First-principles data

1. Sr2CuZn2P3 [P63/mmc]: HSE06 + SOC undoped Seebeck coefficient (c, 600 K) -751 μV/K
2. Cs2PdI6 [Fm-3m], holes: HSE06 + SOC Seebeck coefficient at 600 K (doping 1e+18 per cm³) -159 μV/K, Seebeck coefficient at 600 K (doping 1e+19 per cm³) 351 μV/K, Seebeck coefficient at 600 K (doping 1e+20 per cm³) 321 μV/K, Seebeck coefficient at 600 K (doping 1e+21 per cm³) 150 μV/K
3. lutetium nitride LuN [Fm-3m, No. 225]: HSE06 + SOC undoped carriers of each sign (600 K) 1.8e+16 per cm³, undoped carriers of each sign (900 K) 4.7e+17 per cm³
4. Ba4FeRuO8 [Cmmm]: r2SCAN + SOC magnetic anisotropy constant 0.013 MJ/m³, magnetic anisotropy energy 0.0090 meV per magnetic atom
5. Ca₆N₃Se [P2₁/m, No. 11]: DFT (r2SCAN) electrons per atom (filled shells, N 2p) 4.9, band centre from the valence band top (filled shells, N 2p) -1.90 eV, electrons per atom (filled shells, Se 4p) 5.4, band centre from the valence band top (filled shells, Se 4p) -3.41 eV
6. manganese gallium boride MnGaB [Cmmm, No. 65]: r2SCAN + SOC orbital moments (spins along b, Mn) 0.020 μB, orbital moments (spins along b, Ga) -0.002 μB, orbital moments (spins along b, B) -0.002 μB, orbital moments (spins along a, Mn) 0.014 μB, orbital moments (spins along a, Ga) 0.000 μB, orbital moments (spins along a, B) -0.002 μB
7. TlInSe₂(100)/SrUO₄(01-12) heterojunction: r2SCAN+rVV10 with HSE06 band edges conduction offset (film less substrate) -0.39 eV
8. intermetallic VRh₂Ir [Ama2, No. 40]: DFT (r2SCAN) field gradient Vzz (Ir) -8.71 ×10²¹ V/m², field gradient's asymmetry (Ir) 0.56